With r2SCAN+rVV10, we obtain for BaTcO4Br in C2/m an electrons per atom (filled shells, Br 4p) of 5.8 and a band centre from the valence band top (filled shells, Br 4p) of -0.78 eV. Calculations on CrCoNi14 in Amm2 with DFT (r2SCAN) yield an electrons per atom (filled shells, Cr 3d) of 5.2, a band centre from the Fermi level (filled shells, Cr 3d) of -2.00 eV, an electrons per atom (filled shells, Co 3d) of 7.7, a band centre from the Fermi level (filled shells, Co 3d) of -2.77 eV, an electrons per atom (filled shells, Ni 3d) of 8.8 and a band centre from the Fermi level (filled shells, Ni 3d) of -2.34 eV. With DFT (r2SCAN), we obtain for HfNb3Zn8 in P3m1 an electrons per atom (filled shells, Hf 5d) of 3.6, a band centre from the Fermi level (filled shells, Hf 5d) of -1.88 eV, an electrons per atom (filled shells, Nb 4d) of 4.8, a band centre from the Fermi level (filled shells, Nb 4d) of -1.52 eV, an electrons per atom (filled shells, Zn 3d) of 9.9 and a band centre from the Fermi level (filled shells, Zn 3d) of -7.39 eV. With DFT (r2SCAN), we obtain for Ta2V4Au3C3 in C2/c an electrons per atom (filled shells, Ta 5d) of 3.9, a band centre from the Fermi level (filled shells, Ta 5d) of -3.53 eV, an electrons per atom (filled shells, V 3d) of 3.9, a band centre from the Fermi level (filled shells, V 3d) of -2.46 eV, an electrons per atom (filled shells, Au 5d) of 9.6 and a band centre from the Fermi level (filled shells, Au 5d) of -4.98 eV. Calculations on Sr2Pd4GaSi3 in P-4m2 with DFT (r2SCAN) yield an electrons per atom (filled shells, Pd 4d) of 9.3, a band centre from the Fermi level (filled shells, Pd 4d) of -3.77 eV, an electrons per atom (filled shells, Ga 4s) of 1.3, a band centre from the Fermi level (filled shells, Ga 4s) of -6.42 eV, an electrons per atom (filled shells, Ga 4p) of 2.2 and a band centre from the Fermi level (filled shells, Ga 4p) of -2.99 eV. With r2SCAN+rVV10, we obtain for CrGeOS in Imm2 an electrons per atom (filled shells, Cr 3d) of 4.6, a band centre from the Fermi level (filled shells, Cr 3d) of -2.72 eV, an electrons per atom (filled shells, Ge 4s) of 1.6, a band centre from the Fermi level (filled shells, Ge 4s) of -6.88 eV, an electrons per atom (filled shells, Ge 4p) of 1.6 and a band centre from the Fermi level (filled shells, Ge 4p) of -3.91 eV. With DFT (r2SCAN), we obtain for Na3Rh3TiS8 in R-3m an electrons per atom (filled shells, Rh 4d) of 7.8, a band centre from the valence band top (filled shells, Rh 4d) of -2.51 eV, an electrons per atom (filled shells, Ti 3d) of 2.5, a band centre from the valence band top (filled shells, Ti 3d) of -3.14 eV, an electrons per atom (filled shells, S 3p) of 4.7 and a band centre from the valence band top (filled shells, S 3p) of -3.17 eV. With DFT (r2SCAN), we obtain for ScHf2Zr8 in P-1 an electrons per atom (filled shells, Sc 3d) of 1.7, a band centre from the Fermi level (filled shells, Sc 3d) of -1.18 eV, an electrons per atom (filled shells, Hf 5d) of 3.1, a band centre from the Fermi level (filled shells, Hf 5d) of -1.36 eV, an electrons per atom (filled shells, Zr 4d) of 3.1 and a band centre from the Fermi level (filled shells, Zr 4d) of -1.37 eV.